Q: What does B2GP-PLYP-D3(BJ)//ωB97X-D3(BJ) give for the gas-phase ion-pair formation e⁻ + RhCp → Rh⁺ + Cp⁻ + e⁻ (remark: not checked against measurements; an atom's spin-orbit lowering may be too small)?
A: The thermochemical threshold energy at 0 K is 8.80 eV.

Task: estimate the B2GP-PLYP-D3(BJ)//ωB97X-D3(BJ) result for the gas-phase dissociative electron attachment e⁻ + ZnCl(NEtMe) → ZnCl⁻ + NEtMe (remark: not checked against measurements).
Answer: thermochemical threshold energy at 0 K 0.81 eV

Q: What does r2SCAN-D4//ωB97X-D3(BJ) give for the gas-phase ion-pair formation e⁻ + Nb(NtBu)(NEt2)3 → Nb(NEt2)3⁺ (rearranged) + NtBu⁻ + e⁻ (remark: not checked against measurements)?
A: The thermochemical threshold energy at 0 K is 9.98 eV.

Task: estimate the B2GP-PLYP-D3(BJ)//ωB97X-D3(BJ) result for the gas-phase dissociative electron attachment e⁻ + SiMe3(Me-amd) → SiMe2(Me-amd)⁻ (rearranged) + CH3 (Me-amd: N,N'-dimethylacetamidinato) (remark: not checked against measurements).
Answer: thermochemical threshold energy at 0 K 2.75 eV

Q: What does ωB97M-V//ωB97X-D3(BJ) give for I⁻ formation from gaseous InI<sub>2</sub> by electron-induced ion-pair dissociation, leaving InI⁺ (remark: not checked against measurements)?
A: The thermochemical threshold energy at 0 K is 6.76 eV.

Q: What does r2SCAN-D4//ωB97X-D3(BJ) give for F⁻ formation from gaseous C<sub>5</sub>F<sub>12</sub> by electron-induced ion-pair dissociation, leaving CF<sub>3</sub>CF<sub>2</sub>CF<sub>2</sub>CF<sub>2</sub>CF<sub>2</sub>⁺ (parent molecule: perfluoropentane) (remark: not checked against measurements)?
A: The thermochemical threshold energy at 0 K is 10.71 eV.

Task: estimate the CCSD(T)//ωB97X-D3(BJ) result for the gas-phase reaction e + GeI → I⁺ + Ge + 2e (remark: not checked against measurements; an atom's spin-orbit lowering may be too small).
Answer: thermochemical threshold energy at 0 K 13.03 eV

Q: What does ωB97M-V//ωB97X-D3(BJ) give for the gas-phase dissociative electron attachment e⁻ + TeH(SMe) → TeH + SMe⁻ (remark: not checked against measurements)?
A: The thermochemical threshold energy at 0 K is 0.21 eV.